| crystal | symmetry | case | functional | remark | result |
|---|---|---|---|---|---|
| trigonal Rh₂NiZn₃ (101̄0) | P3̄m1, trigonal | slab thickness = 10.8 Å | r²SCAN | - | average nearest-neighbor distance ⟨d_NN⟩ 2.488 Å; geometric slab thickness excluding atomic radii 9.631 Å; minimum interatomic distance 2.343 Å |
| tetragonal AgInSn₂ | P4/mmm, tetragonal | - | PBEsol | - | DOS near E_F (about ±0.4 eV) 0.393 states/eV per atom |
| orthorhombic Ca₂Cu | Pnma, orthorhombic | - | PET-OMat-S (machine-learned potential) | - | formation energy from the elements -0.12 eV/atom |
| monoclinic CaMnF₆ (010) | C2/m, monoclinic | slab thickness = 14.3 Å | TM | - | ionization energy 7.37 eV |
| tetragonal TaPt (110) | P4/mmm, tetragonal | slab thickness = 9.9 Å | r²SCAN | - | average nearest-neighbor distance ⟨d_NN⟩ 2.767 Å; geometric slab thickness excluding atomic radii 7.986 Å; minimum interatomic distance 2.745 Å |
| monoclinic ScNiF₅ | C2/c, monoclinic | neutral V_Ni, 28 atoms per supercell | r²SCAN+rVV10 | not the ground state; doubtful: the run may have ended in a false, metastable or unconverged electronic or spin state | total spin moment per cell 8 μ_B; maximum atom-resolved spin moment 2.150 μ_B |
| rhombohedral CsClF₆ (112̄0) | R3̄, rhombohedral | slab thickness = 3.9 Å | HSEsol | - | electron affinity 4.61 eV |
| RbAg3Te2 | C2/m | - | MACE-MPA-0 (machine-learned potential) | - | C44 8.84 GPa; ν_H 0.271; polycrystalline longitudinal sound velocity 2.035 km s⁻¹; transverse acoustic velocity v_T in polycrystalline form 1.140 km s⁻¹; Debye characteristic temperature from elastic data 112.1 K |
| Ba3In2WO9 | P-3m1 | neutral Ba vacancy (site 2 of 2), 45-atom cell | r²SCAN+rVV10 | - | total spin moment per cell 2 μ_B; maximum atom-resolved spin moment 0.393 μ_B |
| BaMgH4 | Cmcm | (110) surface, 11.8 Å film | PBEsol+D3(BJ) | - | electron affinity 1.22 eV |
| tetragonal MnCo₂Si | P4/mmm, tetragonal | Al_Si, on 1 of 8 sublattice sites | r²SCAN | - | cell parameter a 3.913 Å; unit cell dimension c 2.872 Å; average distance from the impurity site to the 14 nearest atoms 2.608 Å; change in average atomic volume 0.378 % |
| Mg3Au2Zn4 | C2/m | Li substituting for Zn (next to 2 Au, 6 Mg and 2 Zn), 1 in 16 | PBEsol | - | DOS near E_F (about ±0.4 eV) 0.289 states/eV per atom |